Computed values

When triclinic magnesium pyrovanadate is calculated with r2SCAN, the self-trapped hole level depth is 1.90 eV, the self-trapping energy of the hole polaron is 0.73 eV and the O-site self-trapped hole (STH) level above the valence band edge is 1.90 eV. When brownmillerite-type dicalcium aluminate is calculated with r2SCAN, the self-trapped hole level depth is 1.57 eV and the self-trapping energy of the hole polaron is 0.44 eV. When Li<sub>2</sub>MgO<sub>2</sub> (space group Ibca, orthorhombic) is calculated with r2SCAN, the self-trapped hole level depth is 2.09 eV and the self-trapping energy of the hole polaron is 0.85 eV. We ran r2SCAN on Bi<sub>3</sub>VO<sub>7</sub> (space group P-1, triclinic) and found that its self-trapped hole level depth is 1.20 eV and its self-trapping energy of the hole polaron is 0.53 eV. When Li2Ga2TiGeO8 (space group P2221) is calculated with r2SCAN, the self-trapped hole level depth is 1.95 eV and the self-trapping energy of the hole polaron is 0.77 eV. We ran r2SCAN on Ca<sub>3</sub>Ga<sub>4</sub>O<sub>9</sub> (space group Cmm2, orthorhombic) and found that its self-trapped hole level depth is 2.45 eV and its self-trapping energy of the hole polaron is 1.11 eV. When K<sub>3</sub>AgMg<sub>4</sub>(AsO<sub>4</sub>)<sub>2</sub>(PO<sub>4</sub>)<sub>2</sub>·4H<sub>2</sub>O (space group P1, triclinic) is calculated with r2SCAN, the self-trapped hole level depth is 2.73 eV and the self-trapping energy of the hole polaron is 1.34 eV. When RbKHfO<sub>2</sub>(O<sub>2</sub>) (space group C2/c, monoclinic) is calculated with r2SCAN, the self-trapped hole level depth is 2.56 eV, the self-trapping energy of the hole polaron is 1.15 eV and the O-site self-trapped hole (STH) level above the valence band edge is 2.56 eV.